PBE predicts that the (101) surface of bismuth oxyselenide (I4/mmm) (11.2-Å-thick slab) has a surface energy γ of 0.4 J/m2.
PBE gives the (100) surface of As2Ga3P (Imm2) (6.0-Å-thick slab) a surface energy γ of 0.7 J/m2.
PET-OMAD-S (machine-learned potential) gives the (010) surface of PbBi (P21/m) (4.5 Å film) (remark: doubtful) a surface energy γ of 0.3 J/m2.
PBEsol predicts that the (11-20) surface of Pb5S3Se2 (R-3m) (4.2-Å-thick slab) has a surface energy γ of 0.3 J/m2.
PET-OMat-S (machine-learned potential) gives the (110) surface of zinc-blende gallium arsenide (F-43m) (16.3-Å-thick slab) a surface energy γ of 0.5 J/m2. In experiments on it, the surface energy is 0.86 J/m² (zinc-blende, (110) face).
PBEsol gives the (010) surface of hafnium silicate (Cmmm) (9.8-Å-thick slab) (remark: doubtful: it includes the strain energy of another functional's geometry) a surface energy γ of 1.5 J/m2.
PBEsol predicts that the (110) surface of manganese pyrovanadate (C2/m) (10.0-Å-thick slab) has a surface energy γ of 0.6 J/m2.
MACE-MPA-0 (machine-learned potential) gives the (100) surface of Co3Cu (I4/mmm) (5.2-Å-thick slab) a surface energy γ of 2.2 J/m2.